Simulation summary

Task: estimate the phonons alone in r²SCAN, at 300 K result for La5AsS4 (I4/mmm).
Answer: mean free path of conduction electrons at 300 K with the r2SCAN meta-GGA 7.6 nm

Q: What does strained cells' stresses (r²SCAN+rVV10) give for Sc2SnTe4 (Pnma) (temperature: 300, bands: hse06, carriers: holes, doping: 19)?
A: The longitudinal elastic stiffness given to AMSET is 73 GPa.

Task: estimate the phonons alone in r²SCAN, at 300 K result for Sc4GaS3 (C2/m).
Answer: mean free path of conduction electrons at 300 K with the r2SCAN meta-GGA 6.4 nm

Q: What does r²SCAN+D4 give for the (0001) facet of 1T-platinum disulphide?
A: The E_vac − E_VBM is 5.91 eV.

Q: What does HSEsol give for ScGaO3 (C2/m)?
A: The average volume per atom is 11.5 Å^3/atom.

Task: estimate the r2SCAN result for skutterudite Sn3Ir2S3.
Answer: r2SCAN-BTE κ_l ∥ a at 300 K 9.32 W m⁻¹ K⁻¹, b-axis lattice thermal conductivity at 300 K from the Boltzmann transport equation with r2SCAN 9.32 W m⁻¹ K⁻¹, κ_L along c at 300 K (r2SCAN-BTE) 11.19 W m⁻¹ K⁻¹, mean free path above which phonons carry half of the heat at 300 K (Boltzmann transport, r²SCAN) 239.7 nm, average LTC at 300 K excluding isotope scattering, from r2SCAN Boltzmann transport calculations 10.07 W m⁻¹ K⁻¹ and fractional four-phonon contribution to the inverse lifetime of heat-carrying phonons at 300 K from Boltzmann transport theory at the r2SCAN level 2.8 %

Task: estimate the Boltzmann equation in the hybrid HSE06 result for AgAsO3 (R-3) (temperature: 300).
Answer: direction-averaged lattice thermal conductivity κ_lat at 300 K from the HSE06 phonon BTE 3.60 W m⁻¹ K⁻¹, κ_L along the lowest-κ direction at 300 K (HSE06, BTE) 0.99 W m⁻¹ K⁻¹, ratio of largest to smallest principal lattice thermal conductivity at 300 K from the phonon Boltzmann equation at the HSE06 level 4.96, average phonon linewidth as a percentage of frequency at 300 K from a BTE calculation at the HSE06 level 3.45 % and relative coherence contribution to the lattice thermal conductivity at 300 K (BTE, HSE06) 9.23 %

Q: What does r2SCAN give for Ru2CuAl3 (P-3m1)?
A: The formation energy is -0.61 eV per atom.

Task: estimate the r²SCAN+rVV10 result for Mg2CdTeSe2 (Cmc21).
Answer: lattice contribution to the thermal conductivity at 300 K, maximized over direction (Boltzmann equation, r2SCAN functional) 5.03 W m⁻¹ K⁻¹

Task: estimate the r2SCAN result for zircon-type NbBO4.
Answer: lattice contribution to the thermal conductivity at 300 K, maximized over direction (Boltzmann equation, r2SCAN functional) 46.20 W m⁻¹ K⁻¹

Task: estimate the r2SCAN result for the (110) facet of VNi (P4/mmm) (without spin polarization).
Answer: specific surface energy 2.90 J/m2

Task: estimate the r2SCAN result for Ta2ReB2 (P4/mbm).
Answer: average volume per atom 11.9 Å^3/atom

Q: What does r2SCAN give for Ti8C3N2 (C2/m)?
A: The line resistivity at 8 nm linewidth and 300 K (square cross-section, r2SCAN with any spin-orbit coupling correction) is 40.3 μΩ·cm, the electron transport relaxation time τ_tr at 300 K (Drude model, r2SCAN, incl. any SOC correction) is 18.4 fs, the electron-phonon resistivity at 77 K in the Ziman approximation is 2.17 μΩ·cm, the ω_p (r2SCAN + SOC correction, if any) is 2.70 eV, the temperature coefficient of the phonon-limited resistivity at 300 K (r2SCAN, with any spin-orbit correction) is 0.456 % per K and the r2SCAN electrical resistivity anisotropy ratio (max/min, including any SOC correction) is 2.42.

Task: estimate the phonons alone in r²SCAN, at 300 K result for Ba2CaSn2N2 (P21/m).
Answer: mean free path of conduction electrons at 300 K with the r2SCAN meta-GGA 10.7 nm

Q: What does rev-vdW-DF2 give for Th2PtAs2 (P63/mmc)?
A: The formation energy is -1.32 eV per atom.

Q: What does derived from AMSET without the carriers' screening of phonons (r²SCAN's bands fitted to HSE06's, with spin-orbit coupling), and from the phonons' Boltzmann equation (r²SCAN+rVV10) give for Sr3Ga2P4 (C2/c)?
A: The figure of merit zT at 600 K and optimal hole doping, with κ_l scaled from its 300 K value is 0.159.

Q: What does r²SCAN+rVV10 give for the (100) facet of LaSnO (P4/nmm)?
A: The specific surface energy is 0.84 J/m2.

Task: estimate the r²SCAN with independent particles and HSE06's gap result for In2Se5 (C2/m).
Answer: difference in optical absorption threshold between polarizations 0.31 eV, ε_∞ (IPA) 10.37, maximum theoretical power conversion efficiency (PCE) of a solar absorber layer 500 nm thick 20.7 % and absorption coefficient at 589 nm 5.36 per μm

Task: estimate the HSE06 result for Ba2P7Cl (P21/m).
Answer: net magnetic moment μ 0.00 μ_B/atom

Task: estimate the r2SCAN result for manganese gallium oxide (MnGa2O4) (Imma).
Answer: average volume per atom 10.6 Å^3/atom

Q: What does Boltzmann equation in r²SCAN give for stannite CZGeS?
A: The off-diagonal share of the lattice thermal conductivity at 300 K from r2SCAN Boltzmann transport is 2.00 %, the lattice thermal conductivity anisotropy ratio κ_max/κ_min at 300 K (BTE, r2SCAN) is 1.15, the smallest principal value of the lattice thermal conductivity tensor at 300 K from the Boltzmann transport equation with r²SCAN is 8.39 W m⁻¹ K⁻¹, the average relative linewidth ⟨Γ/ω⟩ at 300 K from the r2SCAN phonon Boltzmann equation is 2.40 % and the average κ_L (r2SCAN, 300 K) is 9.2 W m⁻¹ K⁻¹.

Q: What does r2SCAN give for Nb3Te (Pm-3n)?
A: The middle principal plasma frequency normalised by the highest is 1, the total solar absorptance of a smooth, flat surface is 39 %, the luminous transmittance in daylight (10 nm film) is 11 %, the plasmonic figure of merit −ε′/ε″ at 633 nm is 0.00, the R at 633 nm is 63 % and the reflectivity difference ΔR between polarisations at λ = 633 nm is 0 points.

Task: estimate the r²SCAN+rVV10 result for Zr6ZnBi2 (P-62m).
Answer: mass density 8.45 g/cc, energy above the convex hull of competing phases -39 meV atom⁻¹, cohesive energy 5.17 eV per atom and DOS at the Fermi level 0.45 per eV per atom

Task: estimate the r2SCAN result for Ba2La2Se5 (Cmce).
Answer: mass density 5.69 g/cc, energy above the convex hull of competing phases 14 meV atom⁻¹ and cohesive energy 5.10 eV per atom